B1 barium monosulfide was studied in PBE, where its enthalpy of formation equals -2.13 eV atom⁻¹. Measurements on BaS (Fm-3m) find a formation enthalpy of -460 kJ/mol (298 K).

Sr2TaMoO6 in Fm-3m was studied in r2SCAN, where its enthalpy of formation equals -2.96 eV atom⁻¹.